Calculated properties

Crystal	Space group	System	Functional	Remark	Mean atomic volume [Å³ per atom]
Ba2Se3	I41md	-	HSE06	-	32.5
Ti2SnN	R-3m	-	r²SCAN	-	14.7
Y2Pt2Sn	Immm	-	MACE-MPA-0 (machine-learned potential)	-	22.3
BaFeRhP2	I-4m2	-	GGA-PBEsol	-	18.3
LiZnBO3	P-1	-	MACE-MPA-0+D3(BJ) (machine-learned potential)	-	10.3
Ni7Ag	Fm-3m	-	GGA-PBEsol	-	11.2
RbCdYBr6	P312	-	r2SCAN+D3(BJ)-ATM	-	36.8
SnSeTe	P63mc	-	rVV10	doubtful: it relaxed to a cell whose proportions differ from the given one's by over 8%	29.9
BaSrO2	P4/mmm	-	SevenNet-l3i5 (machine-learned potential)	-	20.1
MoCrB2	Amm2	-	r²SCAN	-	9.3
TaAlB	Cmcm	-	LDA	-	12.1
Mg2Si2PSbAs2	C2	-3% biaxial strain in the (001) plane	LDA	-	23.1